Calculated properties

| Formula | Case | Method | Remark | A<sub>iso</sub>(¹¹⁵In) [MHz] | ¹¹⁵In hyperfine coupling tensor principal component (smallest in magnitude) [MHz] | A<sub>mid</sub>(¹¹⁵In) (hyperfine principal value of intermediate magnitude) [MHz] | Largest-magnitude principal value of the ¹¹⁵In hyperfine tensor [MHz] |
|---|---|---|---|---|---|---|---|
| In-Ga-Zn oxide (amorphous, 2:1:1 metal atomic ratio) | In atom (neighbours O at 1.99, 2.06, 2.10 and 2.24 Å; nearest metal Ga at 3.15 Å; 2.25 Å from the defect) at an O vacancy (charge +1; the missing O was bonded to 1 In, 1 Ga and 1 Zn; nearest metals Ga at 1.8 Å, In at 2.3 Å, Zn at 2.6 Å, Ga at 3.4 Å and Zn at 3.5 Å) | r2SCAN | not checked against measurements; a learned potential made the glass; it may ionize in a larger cell; this method's Ga and In couplings were 30 to 70% too small in two measured radicals; the isotropic part lacks core polarization; this form is never the stable one in HSE06 | 480 | 455 | 458 | 526 |